compound	case	theory	remark	result
chlorine incorporated in place of oxygen in an amorphous In-Zn-O network (In-to-Zn ratio of 1 to 5)	at an O site originally bonded to Zn at 1.98 Å, Zn at 2.01 Å, In at 2.16 Å, In at 2.23 Å, Fermi level at the conduction band minimum, against ½Cl2 and ½O2	HSE06 hybrid DFT	a learned potential made the glass; not checked against measurements; one site in one model	formation energy (charge +1) 1.28 eV
TiN(111), with a full layer of O in the places of the next N, after adsorbing 12.9 Cl per nm²	0.93 nm² cell	r2SCAN+rVV10	a rebuilt layer, which a real surface needn't reach	mean Bader charge (added Cl bonded to 1 Ti) -0.50 e; mean Cl-Ti bond length (added Cl bonded to 1 Ti) 2.190 Å
gaseous ZnMe(tBu)	name: (tert-butyl)(methyl)zinc	ωB97M-V//ωB97X-D3(BJ)	-	change in the cation's energy on relaxing from the neutral's geometry -0.60 eV
amorphous In-Ga-Zn-O (In:Ga:Zn = 1:3:2)	O atom (bonded to 1 In and 3 Zn; 3.55 Å from the defect) at an O vacancy holding two H (charge +2; as one H on metal and a hydroxyl; the missing O was bonded to 2 In and 1 Ga; nearest metals Ga at 1.9 Å, In at 2.1 Å, In at 2.2 Å, Ga at 3.2 Å and Ga at 3.2 Å)	r2SCAN meta-GGA	not checked against measurements; a learned potential made the glass; without the cell's charged background, about 0.2 eV higher per unit of positive charge; with the core hole its sign may differ	initial-state O 1s binding-energy shift (relative to its element's mean in the defect-free film) 0.04 eV; initial-state O 1s binding-energy shift (relative to the same atom without the defect) 0.27 eV
Me3Al on the unpassivated Cu(100) surface	coverage 0.99 per nm², intact	r2SCAN+rVV10	-	shortest bond from adsorbate Al to surface Cu 2.51 Å; shortest bond from adsorbate C to surface Cu 2.26 Å; largest change in Al-C bond length on adsorption 0.106 Å
an O vacancy holding one H in amorphous In-Ga-Zn oxide (In:Ga:Zn = 1:2:1)	-	DD-PBE0	a learned potential made the glass; not checked against measurements	standard deviation over sites of the reaction energy per H of filling the vacancy from H2 gas (charge 0 when empty and +1 when filled, Fermi level at the conduction band minimum) 0.34 eV; standard deviation over sites of the reaction energy per H of filling the vacancy from H2 gas (charge +2 when empty and +1 when filled, Fermi level at the conduction band minimum) 0.53 eV
a-InGaZnO₄ model prepared by cooling at 3 K/ps	O atom (neighbours Zn at 2.03 Å (which has 4 O), In at 2.14 Å (5 O), In at 2.16 Å (5 O), In at 2.20 Å (6 O)), defect-free, quenched sample 2	LAK ΔSCF on r2SCAN geometries	not checked against measurements; a learned potential made the glass	core-level O 1s binding-energy shift (relative to its element's mean in the defect-free film) 0.51 eV
Ru(CO)4 adsorbed on Al-terminated RuAl(100)	-	optB88-vdW//rev-vdW-DF2	the same calculation in rev-vdW-DF2 missed its lab check on binding energies	harmonic free energy of adsorption at 10 Pa (200 °C) -1.75 eV; harmonic free energy of adsorption at 10 Pa (300 °C) -1.48 eV; harmonic free energy of adsorption at 10 Pa (400 °C) -1.20 eV
an isolated pair of neutral P and Ag atoms	lowest electronic state found, positive if the Ag end is positive	scalar-relativistic r2SCAN	-	dipole moment (1.2 Å apart) 0.24 D; dipole moment (1.3 Å apart) 0.68 D; dipole moment (1.4 Å apart) 1.08 D; dipole moment (1.5 Å apart) 1.45 D; dipole moment (1.6 Å apart) 1.80 D; dipole moment (1.8 Å apart) 2.34 D
clean (110) surface of molybdenum	C atom (in CH3; bonded to 3 H, and to 3 Mo of the surface; one of 2 alike) of reacted GaMe3 (split into CH3Ga (on Mo) and 2 × CH3 (on Mo)), coverage 0.89 per nm²	r2SCAN+rVV10	other products may be lower	shortest bond length C-H 1.11 Å; longest bond length C-H 1.12 Å; shortest bond length C-Mo (to the surface) 2.26 Å; longest bond length C-Mo (to the surface) 2.47 Å; height above the adsorbate-free surface's top heavy atom 1.8 Å
amorphous In-Ga-Zn-O (In:Ga:Zn = 1:1:4)	O atom (bonded to 1 In and 3 Zn; 3.70 Å from the defect) at interstitial H (charge +1; as a hydroxyl; nearest metals Zn at 2.5 Å, Zn at 2.5 Å, Zn at 2.6 Å, Zn at 2.7 Å and Ga at 3.2 Å)	r2SCAN meta-GGA	not checked against measurements; a learned potential made the glass; without the cell's charged background, about 0.2 eV higher per unit of positive charge; with the core hole its sign may differ	initial-state O 1s binding-energy shift (relative to its element's mean in the defect-free film) 0.48 eV; initial-state O 1s binding-energy shift (relative to the same atom without the defect) 0.08 eV
anatase TiO2 with 1 Sc for Ti and 1 Ta for Ti in 8 formula units	lowest arrangement found, stress-free, space group P-42m, the ideal anatase cell's axes a ≤ b, single domain at 0 K and fixed strain	DFT (PBEsol)	the same calculation in r2SCAN+rVV10 missed its lab check	mean static permittivity 82.3; static permittivity along a 112; static permittivity along b 112; static permittivity along c 22.8
a free-standing (001) film of 5 cation layers cut from anatase (I41/amd) TiO2	bare	HSE06 on r2SCAN+rVV10 geometries	not checked against measurements; the k-mesh can miss a band edge	electron affinity (from the bulk band edge, mean of both faces) 4.25 eV
product complex of the gas-phase ligand exchange Al(CH3)2Cl + AlCl3 → Al(CH3)Cl2 + Al(CH3)Cl2	singlet	ωB97X-D3(BJ)	-	entropy at 298 K and 1 bar relative to the separated reactants -172.4 J/(mol K); Al-Cl distance (additional bond between the two reactants) 2.27 Å; Al-Cl Mayer bond order (additional bond between the two reactants) 0.67; total Hirshfeld charge on the first reactant's atoms -0.09 e
amorphous HfO₂ surface with an OH density of 6.7 nm⁻²	inhibitor layer of ethanol (bound by EtOH + OH* → C2H5O* + H2O), 1.19 nm² cell	rev-vdW-DF2//r2SCAN+rVV10	r2SCAN+rVV10 missed its lab check on layers' densities and losses; one patch of a glass that a learned potential made	saturation coverage (until sites run out or further molecules gain over 0.7 eV less than the first) 5.9 molecules per nm²
surface reaction Mo(OH)Cl₄(ads) + H(ads) → MoCl₄(ads) + H₂O(ads) on Si-terminated hexagonal MoSi₂(101̄1)	-	r2SCAN+rVV10//rev-vdW-DF2	this method puts whole depositions too far uphill; the surface itself rearranges	reaction energy (each species adsorbed separately) 1.39 eV